Calculated properties

Calculations on Bi₂FeHo₆ (P6̄2m) with r2SCAN+rVV10 yield a colour CIELAB (L*) of 71, a colour CIELAB (a*) of 0.00, a colour CIELAB (b*) of 0.00 and a colour CIELAB (C*) of 0.00.
Calculations on GaBaAsF (P4/nmm) with DFT (r2SCAN) yield a colour CIELAB (L*) of 68, a colour CIELAB (a*) of -7, a colour CIELAB (b*) of 0.00 and a colour CIELAB (C*) of 7.
Calculations on AlZr₅ (Cmmm) with DFT (r2SCAN) yield a colour CIELAB (L*) of 81, a colour CIELAB (a*) of 2, a colour CIELAB (b*) of 2 and a colour CIELAB (C*) of 3.
Calculations on Zn₆CuPdBa₂ (Fm3̄m) with DFT (r2SCAN) yield a colour CIELAB (L*) of 80, a colour CIELAB (a*) of -2, a colour CIELAB (b*) of -2 and a colour CIELAB (C*) of 3.
Calculations on La2TaNbN5 (Cmc21) with DFT (r2SCAN) yield a colour CIELAB (L*) of 59, a colour CIELAB (a*) of -3, a colour CIELAB (b*) of -6 and a colour CIELAB (C*) of 7.
With DFT (r2SCAN), we obtain for AlIrSr (Pbcm) a colour CIELAB (L*) of 78, a colour CIELAB (a*) of -3, a colour CIELAB (b*) of 1 and a colour CIELAB (C*) of 3.
Calculations on In₃Pd₇ (C2/m) with DFT (r2SCAN) yield a colour CIELAB (L*) of 83, a colour CIELAB (a*) of 0.00, a colour CIELAB (b*) of 6 and a colour CIELAB (C*) of 6.
With r2SCAN+rVV10, we obtain for AgEuFr₂Br₆ (Fm3̄m) a colour CIELAB (L*) of 33, a colour CIELAB (a*) of 0.00, a colour CIELAB (b*) of -5 and a colour CIELAB (C*) of 5.
Calculations on PdIrLaP₂ (P4/nmm) with DFT (r2SCAN) yield a colour CIELAB (L*) of 67, a colour CIELAB (a*) of 3, a colour CIELAB (b*) of 1 and a colour CIELAB (C*) of 3.
Calculations on Ru₂Ca₃Ge₇ (Cmmm) with DFT (r2SCAN) yield a colour CIELAB (L*) of 75, a colour CIELAB (a*) of 3, a colour CIELAB (b*) of 0.00 and a colour CIELAB (C*) of 3.
Calculations on Au₂MgY₃ (P4/mmm) with DFT (r2SCAN) yield a colour CIELAB (L*) of 76, a colour CIELAB (a*) of 0.00, a colour CIELAB (b*) of 8 and a colour CIELAB (C*) of 8.
Calculations on Ga₆ZrSc₂ (P6/mmm) with DFT (r2SCAN) yield a colour CIELAB (L*) of 77, a colour CIELAB (a*) of 1, a colour CIELAB (b*) of -2 and a colour CIELAB (C*) of 2.
Calculations on Al₂BaSi₂ (I4/mmm) with DFT (r2SCAN) yield a colour CIELAB (L*) of 74, a colour CIELAB (a*) of 0.00, a colour CIELAB (b*) of -5 and a colour CIELAB (C*) of 5.
Calculations on Ti2Pd3Au3 (R32) with DFT (r2SCAN) yield a colour CIELAB (L*) of 74, a colour CIELAB (a*) of 2, a colour CIELAB (b*) of -7 and a colour CIELAB (C*) of 7.
Calculations on Mg8ZnIn5 (I-4) with DFT (r2SCAN) yield a colour CIELAB (L*) of 94, a colour CIELAB (a*) of 0.00, a colour CIELAB (b*) of 0.00 and a colour CIELAB (C*) of 0.00.
With DFT (r2SCAN), we obtain for Ir₅Mo₄Mg (P4/mmm) a colour CIELAB (L*) of 83, a colour CIELAB (a*) of -1, a colour CIELAB (b*) of 1 and a colour CIELAB (C*) of 1.